Formula & Space group & Case & Theory & Result \\
\hline
GaS & - & Se atom occupying a S lattice site (Se_S) in a sheet, sublattice concentration 1/18 & GGA-PBE & lattice parameter along the a axis 3.655 angstrom; geometric thickness (center to center of the outermost atoms) 4.842 angstrom; average nearest-neighbor distance at the 3-coordinate dopant site 2.479 angstrom; per-atom area change ΔA/A_0 0.524 % \\
ferroelectric NaNO2 & - & Zr atom occupying a Na lattice site (Zr_Na), sublattice concentration 1/8 & GGA-PBEsol & lattice parameter along the a axis 3.447 angstrom; cell length b 5.376 angstrom; cell parameter along the c axis 5.451 angstrom; average nearest-neighbor distance at the 7-coordinate dopant site 2.201 angstrom; lattice volume change on a per-atom basis -4.766 % \\
In2NP & R3m & - & GGA-PBE & lattice parameter along the a axis 3.878 angstrom; cell parameter along the c axis 19.36 angstrom \\
Ga3SbAs2 & #156 & - & GGA-PBE & lattice parameter along the a axis 4.179 angstrom; cell parameter along the c axis 10.24 angstrom; theoretical density 5.157 g/cm³; average nearest-neighbor distance ⟨d_NN⟩ 2.518 angstrom; minimum atomic pair distance r_min 2.482 angstrom \\
monoclinic HfO2 & #14 & Ta atom occupying a Hf lattice site (Ta_Hf), x_Ta = 25% & GGA-PBE & lattice parameter along the a axis 5.135 angstrom; cell length b 5.181 angstrom; cell parameter along the c axis 5.346 angstrom; average nearest-neighbor distance at the 7-coordinate dopant site 2.125 angstrom; lattice volume change on a per-atom basis -1.516 % \\
PtTe & R-3m & Au substituting for Pt, 1 in 14 & PBE+D3(BJ) & lattice parameter along the a axis 3.976 angstrom; cell parameter along the c axis 19.67 angstrom; average nearest-neighbor distance at the 6-coordinate dopant site 2.724 angstrom; lattice volume change on a per-atom basis 0.444 % \\
LuAl3 & P63/mmc & Pb substituting for Al, 1 in 18 & r2SCAN meta-GGA & lattice parameter along the a axis 6.171 angstrom; cell parameter along the c axis 4.600 angstrom; average nearest-neighbor distance at the 12-coordinate dopant site 3.040 angstrom; lattice volume change on a per-atom basis 2.946 % \\
Y2Sc3N5 & Immm & O substituting for N (next to 4 Sc and 2 Y), 1 in 15 & r2SCAN meta-GGA & lattice parameter along the a axis 3.283 angstrom; cell length b 4.693 angstrom; cell parameter along the c axis 16.50 angstrom; average nearest-neighbor distance at the 6-coordinate dopant site 2.367 angstrom; lattice volume change on a per-atom basis -0.424 % \\
Hf5Zr2N7 & #71 & Ta atom occupying a Hf lattice site (Ta_Hf) (site 3 of 3), x_Ta = 20% & GGA-PBE & lattice parameter along the a axis 3.206 angstrom; cell length b 4.532 angstrom; cell parameter along the c axis 22.47 angstrom; average nearest-neighbor distance at the 6-coordinate dopant site 2.265 angstrom; lattice volume change on a per-atom basis -1.137 % \\
In8RuP6As3 & #8 & dopants close together & GGA-PBEsol & lattice parameter along the a axis 15.44 angstrom; cell length b 12.45 angstrom; cell parameter along the c axis 9.858 angstrom; d_min(Ru–Ru) 3.849 angstrom \\
Li5ScN2Te & P4/mmm & Co substituting for Sc, 1 in 4 & DFT-LDA & lattice parameter along the a axis 4.090 angstrom; cell parameter along the c axis 7.819 angstrom; average nearest-neighbor distance at the 2-coordinate dopant site 1.861 angstrom; lattice volume change on a per-atom basis -1.340 % \\
TaMoSe3Te & P3m1 & Sb substituting for Te, 1 in 4 & rev-vdW-DF2 & lattice parameter along the a axis 3.380 angstrom; cell parameter along the c axis 13.45 angstrom; average nearest-neighbor distance at the 3-coordinate dopant site 2.953 angstrom; lattice volume change on a per-atom basis -1.346 % \\
beta-HgS & - & Al atom occupying a Hg lattice site (Al_Hg), sublattice concentration 1/16 & r2SCAN meta-GGA & lattice parameter along the a axis 5.920 angstrom; average nearest-neighbor distance at the 4-coordinate dopant site 2.292 angstrom; lattice volume change on a per-atom basis -0.848 % \\
PtSeTe & P3m1 & - & GGA-PBEsol & lattice parameter along the a axis 3.916 angstrom; cell parameter along the c axis 4.937 angstrom \\
Co2FeAl & Fm-3m & Mn substituting for Fe, 1 in 8 & GGA-PBEsol & lattice parameter along the a axis 5.626 angstrom; average nearest-neighbor distance at the 8-coordinate dopant site 2.455 angstrom; lattice volume change on a per-atom basis 0.049 % \\
CaCdCl4 & #12 & - & PBE+D3(BJ) & lattice parameter along the a axis 11.78 angstrom; cell length b 3.978 angstrom; cell parameter along the c axis 6.854 angstrom; theoretical density 3.104 g/cm³; average nearest-neighbor distance ⟨d_NN⟩ 2.677 angstrom; ∠(a, c) of the conventional cell 101.2 deg \\